DFT results

* TiPdSi2 (P21/m), +2.4% biaxial strain in the (100) plane: LDA electronic density of states near the Fermi level (within about 0.2 eV) 0.350 states/eV per atom, energy difference ΔE with respect to the unstrained lattice 9.241 meV per atom, average of the two in-plane principal stresses (tension taken as positive) 4.186 GPa